Compound  System  Theory  Remark  Result
initially bare Si(111), with adatoms and rest atoms (2×2), after adsorbing 7.8 HF per nm²  1.53 nm² cell  r2SCAN+rVV10  a rebuilt layer, which a real surface needn't reach  mean Bader charge before the modification, lifted surface Si bonded to 3 F of the added atoms -0.13 e; pre-modification mean bond distance of intact back bonds to Si for lifted surface Si coordinated by 3 added F 2.403 Å; average length of the intact Si–Si back bonds after surface modification, for a lifted surface Si bonded to 3 added F 2.335 Å
clean Rh(111) surface after uptake of 4.0 Cl atoms/nm²  surface unit cell of 0.75 nm²  r2SCAN+rVV10  r2SCAN+rVV10's magnetism here may be an artefact  pre-modification mean Bader charge of surface Rh that becomes bonded to 1 added Cl -0.05 e; mean net atomic charge (Bader) after modification, surface Rh with 1 added Cl neighbours 0.09 e; starting mean length of the surviving Rh–Rh back bonds at surface Rh to which 1 added Cl will be bonded 2.668 Å; dbb(Rh–Rh), mean over intact back bonds, after modification, surface Rh bonded to 1 added Cl 2.673 Å
fluorine-terminated rutile GeO2(110) (terminal F: 5.6 nm⁻², bridging F: 5.6 nm⁻²) after O → 2 F substitution at 1.9 sites/nm²  surface unit cell of 1.07 nm²  r2SCAN+rVV10  a rebuilt layer, which a real surface needn't reach; sensitive to the slab's thickness  mean Bader charge before the modification, lifted surface Ge bonded to 1 F of the added atoms 2.65 e; final mean Bader charge on lifted surface Ge with 1 bonds to added F 2.61 e; mean interatomic distance r(Ge–O) in the unmodified structure for back bonds that remain intact when surface Ge binds 1 added F and is lifted 1.863 Å; Ge–O bond length following modification, averaged over the intact back bonds of raised surface Ge bonded to 1 added F 1.717 Å
initially bare tetragonal SrTiO3(001), TiO2-ended, after replacing 9.9 O per nm² by S  surface unit cell of 1.21 nm²  r2SCAN+rVV10  a rebuilt layer, which a real surface needn't reach  mean Bader charge before the modification, lifted surface Ti bonded to 3 S of the added atoms 2.29 e; final mean Bader charge on lifted surface Ti with 3 bonds to added S 1.97 e; mean interatomic distance r(Ti–O) in the unmodified structure for back bonds that remain intact when surface Ti binds 3 added S and is lifted 1.917 Å; Ti–O bond length following modification, averaged over the intact back bonds of raised surface Ti bonded to 3 added S 1.860 Å
fluorinated m-ZrO2(001) (7.5 bridging F nm⁻²) after exchange of 0.9 O nm⁻² for 2 F apiece  surface unit cell of 1.07 nm²  r2SCAN+rVV10  a rebuilt layer, which a real surface needn't reach  pre-modification mean Bader charge of surface Zr that becomes bonded to 1 added F 2.70 e; mean net atomic charge (Bader) after modification, surface Zr with 1 added F neighbours 2.76 e; mean bond length before surface modification of the Zr–F and Zr–O backbonds that stay unbroken (surface Zr that binds 1 of the added F atoms) 2.143 Å; modified-surface average length of uncleaved back bonds to fluorine and oxygen, for surface zirconium bound to 1 of the introduced fluorine atoms 2.139 Å
initially bare β-Si3N4(10-10), after adsorbing 1.5 H per nm²  1.32 nm² cell  r2SCAN+rVV10  -  pre-modification mean Bader charge of surface N that becomes bonded to 1 added H -2.28 e; mean net atomic charge (Bader) after modification, surface N with 1 added H neighbours -2.04 e; mean N–Si back-bond length before modification, for back bonds that stay intact, surface N bonded to 1 of the added H 1.614 Å; mean d(N–Si) of intact back bonds, post-modification, surface N with 1 added H 1.697 Å
(0001) surface of GaN, three quarters of its topmost gallium atoms capped by NH2 and the remainder by NH3, following adsorption of 1.9 HF per square nanometer  surface unit cell of 1.05 nm²  r2SCAN+rVV10  the polar slab has an unscreened field  mean Bader charge before the modification, lifted surface N bonded to 1 H of the added atoms -1.30 e; final mean Bader charge on lifted surface N with 1 bonds to added H -1.11 e
initially bare NiSi(010) surface (Pnma, shortest axis b) at an adsorbed O coverage of 21.3 nm⁻²  surface unit cell of 1.13 nm²  r2SCAN+rVV10  a rebuilt layer, which a real surface needn't reach; the starting surface has a lower form  mean Bader charge before the modification, lifted surface Si bonded to 2 O of the added atoms 0.63 e; final mean Bader charge on lifted surface Si with 2 bonds to added O 2.01 e; mean interatomic distance r(Si–Ni) in the unmodified structure for back bonds that remain intact when surface Si binds 2 added O and is lifted 2.287 Å; Si–Ni bond length following modification, averaged over the intact back bonds of raised surface Si bonded to 2 added O 2.231 Å